Simulation summary

Task: estimate the DFT-r2SCAN result for ZnGaON (Pmc21).
Answer: largest thickness-shear coupling k² 3.8 %, maximum e31,f of a clamped film 0.86 C/m² and energy harvesting figure of merit in the optimum orientation 7.3 GPa

Task: estimate the r²SCAN and HSE06 result for BiMg2ZrO6 (R3).
Answer: largest thickness-shear coupling k² 1.9 %, maximum e31,f of a clamped film 0.90 C/m² and energy harvesting figure of merit in the optimum orientation 4.4 GPa

Task: estimate the DFT-r2SCAN result for IO3Tl (R3m, no. 160).
Answer: largest thickness-shear coupling k² 25.8 % and maximum e31,f of a clamped film 0.87 C/m²

Q: What does DFT-r2SCAN give for B3KO9Sr4 (Ama2, no. 40)?
A: The largest thickness-shear coupling k² is 0.6 %, the maximum e31,f of a clamped film is 0.22 C/m² and the energy harvesting figure of merit in the optimum orientation is 0.55 GPa.